First-principles data

| crystal | system | theory | remark | result |
|---|---|---|---|---|
| CH3CHCH2* → CH2CHCH2* + H* on Al/Cu-terminated θ-CuAl2(101) | - | harmonic transition-state theory on optB88-vdW//rev-vdW-DF2 | the same calculation in rev-vdW-DF2 missed its lab check on barriers | log10 kf(200 °C) in s⁻¹ 6.8; log10 kf(300 °C) in s⁻¹ 8.0; log10 kf(400 °C) in s⁻¹ 8.8; log10 of the fraction of gas-phase collisions with the surface that lead to reaction at 300 °C -5.4 |
| reaction AlH(N(CH3)2)2* → Al(N(CH3)2)2* + H* on Al-terminated Ni2Al3(10-11) | - | harmonic transition-state theory on RPBE//rev-vdW-DF2 | - | log10 kf(200 °C) in s⁻¹ 3.0; log10 kf(300 °C) in s⁻¹ 4.8; log10 kf(400 °C) in s⁻¹ 6.1; log10 kb (s⁻¹ per site, unit coverages) at 300 °C 7.1; log10 of the fraction of gas-phase collisions with the surface that lead to reaction at 300 °C -0.1 |
| the reaction ZrCp2Cl2* + Al(CH3)3* → ZrCp2Cl* + Al(CH3)3Cl* on Al-terminated D023-ZrAl3(110) | - | harmonic transition-state theory on RPBE//rev-vdW-DF2 | the path may rise further; only an estimate, as no saddle converged | log10 of the forward reaction rate per site in s⁻¹ at unit coverages and 200 °C 5.1; log10 of the forward reaction rate per site in s⁻¹ at unit coverages and 300 °C 6.6; log10 of the forward reaction rate per site in s⁻¹ at unit coverages and 400 °C 7.7; log10 kb (s⁻¹ per site, unit coverages) at 300 °C 6.5 |
| CHCHCCHCHCHCC(a) → CHCHCCCHCHCC(a) + H(a) on the Rh(100) facet | - | harmonic transition-state theory on RPBE//rev-vdW-DF2 | a much lower path may exist | log10 kf(200 °C) in s⁻¹ 4.7; log10 kf(300 °C) in s⁻¹ 6.3; log10 kf(400 °C) in s⁻¹ 7.5; log10 kb (s⁻¹ per site, unit coverages) at 300 °C 5.2 |
| the reaction Ru(C6H6)(chd)* → Ru(cyclo[CH2CHCHCHCHCH])(C6H6)* + H* on Al-terminated RuAl(100) precovered with 22.3 Ru per nm² | 1.61 nm² cell, chd: 1,3-cyclohexadiene | harmonic transition-state theory on r2SCAN+rVV10//rev-vdW-DF2 | the same calculation in rev-vdW-DF2 missed its lab check on clean surfaces' barriers; the surface itself rearranges; may include the slab's own magnetism; an adsorbate's ring lies on the surface, and has nearly left its metal; it may split as it lands; the barrier may be far too high, as the path may not begin at the reactant's lowest pose; the saddle has no imaginary mode on a rigid slab; the program warned about an electronic state; the search may have missed a lower arrangement of the layer; DFT didn't follow the whole path; may be too fast, as any rise to the separated fragments isn't counted | log10 kf(200 °C) in s⁻¹ -2.1; log10 kf(300 °C) in s⁻¹ 0.6; log10 kf(400 °C) in s⁻¹ 2.4 |
| reaction CH2C(C)C(CH3)CO* + O* → CHC(C)C(CH3)CO* + OH* on the Ru(10-15) surface | - | harmonic transition-state theory on rev-vdW-DF2 | this method missed its lab check on barriers; the barrier may be far too high, as the path may not begin at the reactant's lowest pose | log10 of the forward reaction rate per site in s⁻¹ at unit coverages and 200 °C -6.2; log10 of the forward reaction rate per site in s⁻¹ at unit coverages and 300 °C -2.9; log10 of the forward reaction rate per site in s⁻¹ at unit coverages and 400 °C -0.5; log10 kb (s⁻¹ per site, unit coverages) at 300 °C 1.0 |
| SiHCl3(ads) → SiHCl2(ads) + Cl(ads) on acac-precovered (2.6 nm⁻²) Co/Si-terminated CoSi(100) | 1.56 nm² cell, acac: acetylacetonate | harmonic transition-state theory on RPBE//rev-vdW-DF2 | a lower path may have been missed; DFT didn't follow the whole path; the reactant is unbound in this method, so this means little | log10 kf(200 °C) in s⁻¹ -9.1; log10 kf(300 °C) in s⁻¹ -5.5; log10 kf(400 °C) in s⁻¹ -3.0 |
| SiH3N(CH3)2* → SiH2N(CH3)2* + H* over Si-terminated tetragonal MoSi2(112) in the presence of 8.1 CO per nm² | 1.24 nm² cell | harmonic transition-state theory on r2SCAN+rVV10//rev-vdW-DF2 | the same calculation in rev-vdW-DF2 missed its lab check on clean surfaces' barriers; the surface itself rearranges; the layer rearranges into a lower form than its reference; the layer has a lower arrangement that the search missed; counts from the reactant's rearranged layer; the top may be too high, as its layer is in a higher form than the reactant's; may include a further rebuilding of the surface; only an estimate, as no saddle converged; may be too fast, as any rise to the separated fragments isn't counted | log10 kf(200 °C) in s⁻¹ 1.1; log10 kf(300 °C) in s⁻¹ 3.1; log10 kf(400 °C) in s⁻¹ 4.5 |